According to PBEsol with a finer k-mesh on r2SCAN+rVV10 geometries, an MFM capacitor at V = 0 (film: Pca21 Hf$_{0.5}$Zr$_{0.5}$O$_2$ (111), both electrodes: Ru (0001)) (6 cation planes thick, ordered alloy, hcp Ru strained to fit the film, abrupt single-domain model, polarization counted from cubic fluorite, polarized from bottom to top, with one added O atom just above cation plane 1 from the bottom (by its place in the cubic fluorite), one per 45 Å², neutral cell) (remark: not checked against measurements; the defect is spread over several sites) has a formation energy of the added O (relative to O2 at 0 K, uncorrected) of -1.80 eV.